| compound | space group | system | functional | remark | result |
|---|---|---|---|---|---|
| PbSi7C8 | P3m1, No. 156 | at a pressure of 5 GPa | GGA-PBEsol | - | lattice constant a 3.123 Å; lattice constant c 20.67 Å; density 4.755 g/cm³; mean distance to the nearest neighbour 1.885 Å; shortest distance from Pb to its first shell of neighbours 2.104 Å; longest distance from Pb to its first shell of neighbours 2.259 Å |
| BaSrNI | R3m, No. 160 | - | GLLB-SC | - | mean electron effective mass 0.53 electron masses |
| PbVBO4 | Cmce, No. 64 | - | r²SCAN | - | largest spin moment on one atom 1.870 μB |
| In5Al2Sb7 | R3m, No. 160 | - | MACE-MPA-0 (machine-learned potential) | - | lowest optical phonon at the zone centre (negative if imaginary) 20.16 cm⁻¹ |
| HoCo4Sb12 | Im-3 | - | GGA-PBE | - | volume 23 Å³ per atom |
| wurtzite InSb | P63mc, No. 186 | - | GGA-PBE | - | lowest optical phonon at the zone centre (negative if imaginary) 25.16 cm⁻¹ |
| BiSbTe3 | - | sheet | GGA-PBEsol | - | lattice constant a 4.289 Å; lattice constant b 7.442 Å; mean distance to the nearest neighbour 3.013 Å; height between the outermost atoms 7.442 Å; shortest distance from Bi to its first shell of neighbours 3.056 Å; longest distance from Bi to its first shell of neighbours 3.200 Å |
| In3GaP3Sb | Pmm2, No. 25 | - | rSCAN | doubtful: it includes the strain energy of another functional's geometry | formation energy -0.3 eV per atom |
| AuReO4 | I41/a, No. 88 | - | GGA-PBE | without LO-TO splitting | highest zone-center phonon frequency 913 cm⁻¹ |
| In5P2As2Sb | Imm2, No. 44 | -1.5% isotropic strain within the (001) plane | GGA-PBE | - | volume 29 Å³ per atom |
| MgCd4O5 | R3m, No. 160 | - | AM05 | - | volume 16 Å³ per atom |
| luzonite-type In3GaAs4 | P-43m, No. 215 | - | r2SCAN+rVV10 | - | Poisson's ratio (Hill average) 0.280; Vickers hardness (empirical estimate) 4.904 GPa; longitudinal speed of sound in a polycrystal 4.374 km/s; transverse speed of sound in a polycrystal 2.418 km/s; elastic Debye temperature 268.4 K |